| Crystal | Symmetry | System | measured | Functional | Formation enthalpy [eV/atom] |
|---|---|---|---|---|---|
| Ti2VSn | P4_2/mmc | - | - | LDA | -0.23 |
| Zn2AsBr | I-42d | - | - | r2SCAN+rVV10 | -0.49 |
| NiSi3P4 | Pmn2_1 | - | - | r²SCAN | -0.28 |
| Li2TaNbO4 | P-6m2 | - | - | r²SCAN | -2.60 |
| lithium niobite | R3m | - | - | r2SCAN+rVV10 | -2.63 |
| Ba2Ni2Ir | R-3m | - | - | r2SCAN+rVV10 | -0.14 |
| tantalum oxyphosphate | Cc | - | - | r²SCAN | -2.79 |
| HfSnO4 | P2/c | - | - | r²SCAN | -2.81 |
| MgRuPdSb | P4/nmm | - | - | r²SCAN | -0.39 |
| Na2ScAlS4 | P2/m | - | - | r²SCAN | -1.68 |
| BaSrMg2Zn2P4 | P2_1/m | - | - | r2SCAN+rVV10 | -0.93 |
| Li3ScTiV3Co5Ge5 | Imm2 | - | - | r2SCAN+rVV10 | -0.41 |
| Mo4TcSiB2 | Fmm2 | - | - | r²SCAN | -0.40 |
| V2O | P42/mnm | no spin | V2O (monoclinic): formation enthalpy = -458 kJ/mol, or -1.58 eV/atom (298 K) | r²SCAN | -1.33 |
| potassium hydride | P6_3/mmc | - | KH (rock-salt, Fm-3m): formation enthalpy = -14.1 kcal/mol | r²SCAN | -0.26 |
| BiSnTe4 | P-3m1 | - | - | r²SCAN | -0.18 |
| Cu5O2(AsO4)2 | P-1 | - | - | r2SCAN+U | -1.08 |
| CsAg3Hg2SnAs4Te2Se10 | C2 | - | - | r2SCAN+rVV10 | -0.28 |
| K7BaHfNb7O24 | R3m | - | - | r²SCAN | -2.89 |
| Ag2Ni3Mn3FePt(AsO4)2(PO4)4 | P1 | - | - | r2SCAN+U | -1.83 |
| Cu4CdZnO8 | P2/c | - | - | r²SCAN | -0.85 |
| Mg4InGa3Sb4Se4 | Pm | - | - | r2SCAN+rVV10 | -0.73 |
| Hf4Zr6Rh9AuPb2Bi8 | P-4 | - | - | r²SCAN | -0.73 |
| ZnGa4 | R-3m | - | - | r2SCAN+rVV10 | 0.12 |